Computed values

compound  symmetry  case  functional  remark  result
NaPd3H2  Cmmm, No. 65  structure optimized with r2SCAN, axes chosen so that b > a > c  HSE06 + Boltzmann transport with a constant mean free path  not checked against measurements  transverse orbital magnetoresistance Δρ/ρ (averaged over three axes, with field times mean free path at 100 T nm) 0.58 %; transverse orbital magnetoresistance Δρ/ρ (averaged over three axes, with field times mean free path at 1000 T nm) 24 %; longitudinal orbital magnetoresistance Δρ/ρ (averaged over three axes, with field times mean free path at 100 T nm) 0.28 %; longitudinal orbital magnetoresistance Δρ/ρ (averaged over three axes, with field times mean free path at 1000 T nm) 8.9 %
Ne + In system (two neutral atoms in free space)  -  lowest-energy state found, ratio of the interatomic potential to the unscreened nuclear repulsion  scalar-relativistic r²SCAN  not checked against measurements  screening function (0.2 Å apart) 0.255; screening function (0.25 Å apart) 0.196; screening function (0.3 Å apart) 0.155; screening function (0.35 Å apart) 0.126; screening function (0.4 Å apart) 0.103; screening function (0.45 Å apart) 0.0845
β-Si3N4(0001) with 6.0 NH2 and 6.0 NH per nm²  -  reaction N-Si(SiCl3)Cl2* + H → N-Si(SiCl3)Cl* + HCl (ligand's removal by a hydrogen atom; following N-H* + Si2Cl6 → N-Si(SiCl3)Cl2* + HCl; the grafted Si is bonded to one NH of the surface; SiCl3 = trichlorosilyl), 1.50 nm² cell  RPBE//r²SCAN+rVV10  not checked against measurements  activation barrier (from the adsorbed state) 0.27 eV; transition-state energy (relative to the separated reactants) 0.38 eV; reverse barrier (from the adsorbed products) 0.70 eV; overall barrier (largest rise from any state to a later one, desorption included) 0.38 eV
OH-terminated amorphous SiO2 (4.1 OH nm⁻²)  -  MoCl5 adsorbed on a full inhibitor layer of CF3COOH (bound by CF3COOH + OH* → C2O2F3* + H2O; 3.4 per nm²), 1.45 nm² supercell  transition-state theory on optB88-vdW//r²SCAN+rVV10  not checked against measurements; one patch of a glass that a learned potential made; the slab has a lower form; with estimated vibrations  Arrhenius activation energy of molecular desorption (400 °C) 0.69 eV; log10 of the rate constant of molecular desorption in s⁻¹ (250 °C) 10.9; log10 of the rate constant of molecular desorption in s⁻¹ (400 °C) 12.4
gas-phase reaction Hf(CH3)2Cp2 + cyclo[OSiH2OSiH2] → Hf(OSiH2OSiH2(cyclo[CHCHCHCHCH]))(CH3)2Cp  -  second reactant: a molecular model of a siloxane ring of two Si; surface modeled: silica  transition-state theory with Eckart tunneling on ωB97M-V//ωB97X-D3(BJ)  not checked against measurements  log10 of the reaction probability per collision (100 °C, high-pressure limit) -15.6; log10 of the reaction probability per collision (200 °C, high-pressure limit) -13.6; log10 of the reaction probability per collision (300 °C, high-pressure limit) -12.2; log10 of the reaction probability per collision (400 °C, high-pressure limit) -11.2
gaseous Ti((CH3)3CNH)I3  -  -  ωB97X-D3(BJ)  -  dipole moment 4.04 D
polar orthorhombic (Pca21) Hf0.5Zr0.5O2 with La on 3.12% of the cation sites and F on 1.56% of the anion sites  -  stress-free, one quasi-random Zr16Hf15LaO63F cell  HSE06  not checked against measurements  mean optical permittivity 4.52
amorphous InGaZnO_x (In/Ga/Zn molar ratio 1/1/2)  -  H atom (neighbours Zn at 1.69 Å (which has 3 O), Zn at 1.74 Å (4 O), In at 2.42 Å (4 O); nearest O at 2.71 and 2.74 Å) at an O vacancy holding one H (charge 0; as H on metal; the missing O was bonded to 1 In and 3 Zn; nearest metals Zn at 1.7 Å, In at 1.9 Å, Zn at 2.1 Å, Zn at 2.6 Å and Zn at 3.5 Å)  r²SCAN  a learned potential made the glass; it may ionize in a larger cell; this form is never the stable one in HSE06  net s spin on the atom (in its PAW sphere) 0.029 electrons